Calculated properties

r2SCAN ΔSCF on r2SCAN+rVV10 geometries gives a surface Al atom (bonded to H and 3 N; 0.1 Å above the adsorbate-free surface's top heavy atom) beside reacted SiH3(NMe2) (split into C2H8NSi (on Al and N) and H (on Al)) on pristine AlN(10-10) (coverage 1.08 per nm²) (remark: its lab check passed, but had no case like this; its calibration, in a metal, may not carry over; other products may be lower) an Al 2p3/2 BE (vs. E_vac of the adsorbate-free surface, one-point calibration to experiment) of 78.04 eV.